With r²SCAN, we obtain for Zr2Fe2Ni5 in #12 a Vzz(Zr) of 4.27 ×10²¹ V/m², a Zr-site field-gradient asymmetry parameter of 0.12, a size of the Zr NMR quadrupolar coupling CQ of 18.2 MHz, a highest ν_NQR(Zr) of 5.44 MHz, a Vzz(Fe) of -5.98 ×10²¹ V/m² and a Fe-site field-gradient asymmetry parameter of 0.17.

Calculations on Ba4Zn2Ga3 in #12 with r²SCAN yield a single-crystal elastic constant C46 of -0.5 GPa.

Calculations on CuAlP2Se6 in R3 with r²SCAN+rVV10 shifted to the HSE06 gap yield a n⊥c (λ = 589 nm) of 3.35 and an index of refraction along c at a wavelength of 589 nm of 2.50.

Calculations on Ag5Zn6 in #71 with r²SCAN yield an optical reflectivity R at 450 nm of 70 %, an optical reflectivity R at 550 nm of 67 %, an optical reflectivity R at 633 nm of 78 % and an optical reflectivity R at 650 nm of 79 %.

With HSE06, we obtain for LaZr9O20 in #1 a calculated bandgap of 2.28 eV.

With r²SCAN, we obtain for Ti5Mo4Zn in #123 a volumetric mass density of 7.28 g/cm^3.

Calculations on Hg2As3Cl in C2/c with r²SCAN+rVV10 yield an occupied Cl 3p band center relative to the valence band maximum of -1.98 eV.

Calculations on La3Rh4Ge2 in #12 with r²SCAN yield a La 5d PDOS per atom integrated over occupied states of 2.0, a DOS-weighted average of E − EF over occupied La 5d states of -2.45 eV, a La 4f PDOS per atom integrated over occupied states of 0.2, a DOS-weighted average of E − EF over occupied La 4f states of -1.89 eV, a Rh 4d PDOS per atom integrated over occupied states of 8.4 and a DOS-weighted average of E − EF over occupied Rh 4d states of -2.44 eV.